Simulation summary

Ti substituting for Sc (site 2 of 3) in Sc3InAl2N6 (space group Pm) (1 in 6) was studied in HSE06 (remark: doubtful: it includes the strain energy of another functional's geometry), where its substitutional energy equals 1.36 eV.
Within PBEsol, Li replacing Mg (Li_Mg) in Mg2C3 (magnesium sesquicarbide) (space group C2/m, monoclinic) (substituted fraction x = 1/24) is found to have a substitutional energy of 0.76 eV.
Within PBEsol, As replacing Si (As_Si) in Y5Si3 (space group P6_3/mcm, hexagonal) (substituted fraction x = 1/12) is found to have a substitutional energy of -1.27 eV.
Boron substituting for zinc in CdHg<sub>2</sub>ZnS<sub>4</sub> (space group I-42m, #121) (substitution level 1/4) was studied in r2SCAN+SOC, where its substitutional energy equals 2.54 eV.
Ga substituting for Pt (11-fold site) in Pt2Ge (space group P31m) (1 in 18) was studied in PET-MAD-S 1.6 (machine-learned potential), where its substitutional energy equals -0.17 eV.
Sc replacing Ca (Sc_Ca) in Hf2ZnCaN4 (space group Cmcm, orthorhombic) (substituted fraction x = 1/4) was studied in HSE06 (remark: doubtful: it includes the strain energy of another functional's geometry), where its substitutional energy equals -0.35 eV.
Ba replacing Cs (Ba_Cs) in VCs2Cl4Br2 (space group I4/mmm, tetragonal) (substituted fraction x = 1/8) was studied in optB86b-vdW (remark: doubtful: it includes the strain energy of another functional's geometry), where its substitutional energy equals -2.66 eV.
Within r2SCAN+rVV10, Al replacing Mg (Al_Mg) (site 1 of 3) in Ga2Mg6Sr (space group P4/mmm, tetragonal) (substituted fraction x = 1/24) is found to have a substitutional energy of 0.05 eV.
Hf replacing Nb (Hf_Nb) in anti-NiAs-type niobium nitride (substituted fraction x = 1/18) was studied in OFR2 (remark: doubtful: it includes the strain energy of another functional's geometry), where its substitutional energy equals -1.07 eV.
Zn replacing Al (Zn_Al) in AlNi2O4 (space group I4_1/amd, tetragonal) (substituted fraction x = 1/4) was studied in HSE06 (remark: doubtful: it includes the strain energy of another functional's geometry), where its substitutional energy equals 4.09 eV.
Pb replacing Sc (Pb_Sc) in B1 scandium nitride (substituted fraction x = 1/16) was studied in SevenNet-l3i5 (machine-learned potential), where its substitutional energy equals 6.71 eV.
Within LDA, P substituting for C (site 2 of 2) in Si8C7Ge (space group F-43m) (1 in 28) (remark: doubtful: it includes the strain energy of another functional's geometry) is found to have a substitutional energy of 0.53 eV.